First-principles data

zinc-blende GaP (F-43m), O on P's site next to a vacancy of Ga, charge -1, spin 1/2, about C1 symmetry, nucleus: P with 3 Ga at 2.33 to 2.37 Å, with the most spin by DFT-HSE06 (remark: the isotropic part lacks core polarization) => ³¹P A-tensor principal component of least magnitude 396 MHz, intermediate-magnitude principal value of the ³¹P hyperfine tensor 400 MHz, ³¹P HFC Azz (principal value of largest magnitude) 809 MHz
zinc blende InP, pair made of antisite P on the In sublattice and antisite P on the In sublattice, charge +1, spin 1/2, about C1 symmetry, nucleus: P with 3 P at 2.18 to 2.26 Å, part of the defect, 2.63 Å from the atom with the most spin by DFT-HSE06 (remark: this charge is never the stable one; the isotropic part lacks core polarization) => ³¹P A-tensor principal component of least magnitude 1661 MHz, intermediate-magnitude principal value of the ³¹P hyperfine tensor 1670 MHz, ³¹P HFC Azz (principal value of largest magnitude) 1861 MHz